formula	system	method	remark	result
hydrogen-terminated silicon (110) with one Si-H bond per top-layer atom	etch step (*Si)(*SiH)2SiH + HCl(g) → (*Si)(*SiH)SiHCl + *SiH2 (HCl breaking the Si-Si chain bond), periodic slab with a lateral area of 1.25 nm²	transition-state theory on rev-vdW-DF2//r2SCAN+rVV10	r2SCAN+rVV10 missed its lab check on barriers	log10 of the reaction rate per free site in s⁻¹ from the gas phase at 1 Torr and 25 °C -22.4; log10 of the reaction rate per free site in s⁻¹ from the gas phase at 1 Torr and 250 °C -11.4; log10 of the reaction rate per free site in s⁻¹ from the gas phase at 1 Torr and 600 °C -5.3; log10 of the forward rate constant (s⁻¹) at 25 °C, starting from the adsorbed reactant -15.8
α-cristobalite SiO2(101) with 4.9 Q3 silanols per nm²	etch step (*O)3Si(OH) + HF(g) → (*O)2SiF(OH) + *OH (HF breaking the Si-O back bond, with a neighbouring group of the surface as the proton's relay), lateral cell area of 1.63 nm²	transition-state theory on ωB97M-V//r2SCAN+rVV10 with a CCSD(T) cluster correction	r2SCAN+rVV10 missed its lab check on barriers; a lower path may exist	log10 of the reaction rate per free site (s⁻¹) from the gas at 1 Torr and 25 °C -25.8; log10 of the reaction rate per free site (s⁻¹) from the gas at 1 Torr and 250 °C -14.0; log10 of the reaction rate per free site (s⁻¹) from the gas at 1 Torr and 600 °C -7.7; base-10 logarithm of the forward rate constant in s⁻¹ at 25 °C, with the adsorbed state as the initial state -25.2; base-10 logarithm of the forward rate constant in s⁻¹ at 250 °C, with the adsorbed state as the initial state -9.2; base-10 logarithm of the forward rate constant in s⁻¹ at 600 °C, with the adsorbed state as the initial state -0.8
2×1-reconstructed Si0.5Ge0.5(100) surface, one H per dimer atom	etch step (*Ge)(*GeH)(*Si)SiH + H2O(g) → (*Ge)(*GeH)(*Si)Si(OH) + H2(g) (H2O replacing H), initial bond lengths at one Si site: Si–H 1.49 Å, Si–Si 2.36 Å, Si–Ge 2.40 and 2.45 Å, cell area 1.22 nm²	transition-state theory on HSE06-D3(BJ)//r2SCAN+rVV10	r2SCAN+rVV10 missed its lab check on barriers; one random arrangement of the alloy	log10 of the reaction rate per free site (s⁻¹) from the gas at 1 Torr and 25 °C -20.1; log10 of the reaction rate per free site (s⁻¹) from the gas at 1 Torr and 250 °C -10.3; log10 of the reaction rate per free site (s⁻¹) from the gas at 1 Torr and 600 °C -5.0; base-10 logarithm of the forward rate constant in s⁻¹ at 25 °C, with the adsorbed state as the initial state -13.9; base-10 logarithm of the forward rate constant in s⁻¹ at 250 °C, with the adsorbed state as the initial state -2.9
Ge(100)-(2×1), with one Br on each dimer atom	etch step (*Ge)2(*GeBr)GeBr + HBr(g) → (*Ge)2GeBr2 + *GeHBr (HBr breaking the Ge-Ge dimer bond), 1.28 nm² cell	transition-state theory on RPBE//r2SCAN+rVV10	r2SCAN+rVV10 missed its lab check on barriers	log10 of the reaction rate per free site in s⁻¹ from the gas phase at 1 Torr and 25 °C -36.6; log10 of the reaction rate per free site in s⁻¹ from the gas phase at 1 Torr and 250 °C -19.7; log10 of the reaction rate per free site in s⁻¹ from the gas phase at 1 Torr and 600 °C -10.5
bare molybdenum (110) facet	etch step CHF3(g) → CHF2 (on 3 Mo) + F (on 3 Mo) (CHF3 breaking its C-F bond), lateral cell area of 1.12 nm²	transition-state theory on r2SCAN+rVV10	not checked against measurements	log10 of the reaction rate per free site (s⁻¹) from the gas at 1 Torr and 25 °C -8.7; log10 of the reaction rate per free site (s⁻¹) from the gas at 1 Torr and 250 °C -3.6; log10 of the reaction rate per free site (s⁻¹) from the gas at 1 Torr and 600 °C -0.6; base-10 logarithm of the forward rate constant in s⁻¹ at 25 °C, with the adsorbed state as the initial state -2.1; base-10 logarithm of the forward rate constant in s⁻¹ at 250 °C, with the adsorbed state as the initial state 4.4; base-10 logarithm of the forward rate constant in s⁻¹ at 600 °C, with the adsorbed state as the initial state 7.9
β-Si3N4(0001) with OH and NH coverages of 6.0 and 6.0 nm⁻²	etch step (*N)2(*NH)Si(OH) + HF(g) → (*N)(*NH)SiF(OH) + *NH (HF breaking the Si-N back bond (to *N)), periodic slab with a lateral area of 1.50 nm²	transition-state theory on rev-vdW-DF2//r2SCAN+rVV10	r2SCAN+rVV10 missed its lab check on barriers; the surface is metastable, as it has a lower form	log10 of the reaction rate per free site in s⁻¹ from the gas phase at 1 Torr and 25 °C -10.1; log10 of the reaction rate per free site in s⁻¹ from the gas phase at 1 Torr and 250 °C -4.8; log10 of the reaction rate per free site in s⁻¹ from the gas phase at 1 Torr and 600 °C -2.0; log10 of the forward rate constant (s⁻¹) at 25 °C, starting from the adsorbed reactant -7.5; log10 of the forward rate constant (s⁻¹) at 250 °C, starting from the adsorbed reactant 0.8; log10 of the forward rate constant (s⁻¹) at 600 °C, starting from the adsorbed reactant 5.2
clean Ge(001)-2×1	reaction Si2H6(g) → Si2H5* + H* (dissociative adsorption; Si2H5 goes to the Ge atom and H to the Ga atom) at the two atoms of one dimer (bare Ge and bare Ga), 2.56 nm² cell	transition-state theory on r2SCAN+rVV10	this method missed its lab check on barriers	log10 of the reaction rate per free site in s⁻¹ from the gas at 1 Torr and 300 °C 0.4; log10 of the reaction rate per free site in s⁻¹ from the gas at 1 Torr and 400 °C 0.6; log10 of the reaction rate per free site in s⁻¹ from the gas at 1 Torr and 500 °C 0.8; base-10 logarithm of the rate constant (s⁻¹) at 300 °C, with the adsorbed state as the initial state 6.5; base-10 logarithm of the rate constant (s⁻¹) at 400 °C, with the adsorbed state as the initial state 7.3; base-10 logarithm of the rate constant (s⁻¹) at 500 °C, with the adsorbed state as the initial state 8.0
otherwise H-covered 4H-SiC(0001) with bilayer steps	reaction C2H2(g) → C2H2* (addition to dangling bonds; one C atom bonds to each site) at two neighbouring atoms of a step's edge (bare C and bare C), 2.62 nm² cell	transition-state theory on r2SCAN+rVV10	this method missed its lab check on barriers; a spin crossing wasn't calculated	log10 of the reaction rate per free site in s⁻¹ from the gas at 1 Torr and 1100 °C 2.8; log10 of the reaction rate per free site in s⁻¹ from the gas at 1 Torr and 1350 °C 3.0; log10 of the reaction rate per free site in s⁻¹ from the gas at 1 Torr and 1600 °C 3.2
fluorinated wurtzite ZnO(10-10), with 11.9 F per nm²	ligand transfer F* + GaCl3 → Cl* + GaFCl2, which hands Cl to a top Zn atom (originally bonded to 4 F and 1 O), 1.34 nm² cell	transition-state theory on ωB97M-V//r2SCAN+rVV10	r2SCAN+rVV10 missed its lab check on barriers; a higher saddle may lie on the way; a lower path may exist; a surface atom is also pulled from its site; the barrier may be largely the molecule's release from another site; the products lie above the transition state; the surface is metastable, as it has a lower form	log10 of the reaction rate per free site (s⁻¹) from the gas at 1 Torr and 250 °C 4.5; log10 of the reaction rate per free site (s⁻¹) from the gas at 1 Torr and 350 °C 4.0; base-10 logarithm of the forward rate constant in s⁻¹ at 150 °C, with the adsorbed state as the initial state 4.0; base-10 logarithm of the forward rate constant in s⁻¹ at 250 °C, with the adsorbed state as the initial state 5.8; base-10 logarithm of the forward rate constant in s⁻¹ at 350 °C, with the adsorbed state as the initial state 7.1
AlN(10-10) surface passivated with one fluorine atom on every top-layer aluminum and one hydrogen atom on every top-layer nitrogen	etch step *AlF + *NH + HF(g) → *AlF-F + *NH-H (HF splitting its H-F bond over AlF and NH), periodic slab with a lateral area of 0.93 nm²	transition-state theory on rev-vdW-DF2//r2SCAN+rVV10	not checked against measurements	log10 of the reaction rate per free site in s⁻¹ from the gas phase at 1 Torr and 25 °C -17.8; log10 of the reaction rate per free site in s⁻¹ from the gas phase at 1 Torr and 250 °C -9.2; log10 of the reaction rate per free site in s⁻¹ from the gas phase at 1 Torr and 600 °C -4.6; log10 of the forward rate constant (s⁻¹) at 25 °C, starting from the adsorbed reactant -15.2; log10 of the forward rate constant (s⁻¹) at 250 °C, starting from the adsorbed reactant -3.7; log10 of the forward rate constant (s⁻¹) at 600 °C, starting from the adsorbed reactant 2.4
pristine rutile TiO2(110)	etch step CH3F(g) → CH3 (on 1 O) + F (on 1 Ti) (CH3F breaking its C-F bond), lateral cell area of 1.15 nm²	transition-state theory on ωB97M-V//r2SCAN+rVV10	not checked against measurements; sensitive to the slab's thickness	log10 of the reaction rate per free site (s⁻¹) from the gas at 1 Torr and 250 °C -10.2; log10 of the reaction rate per free site (s⁻¹) from the gas at 1 Torr and 600 °C -5.3; base-10 logarithm of the forward rate constant in s⁻¹ at 25 °C, with the adsorbed state as the initial state -20.4; base-10 logarithm of the forward rate constant in s⁻¹ at 250 °C, with the adsorbed state as the initial state -6.6; base-10 logarithm of the forward rate constant in s⁻¹ at 600 °C, with the adsorbed state as the initial state 0.8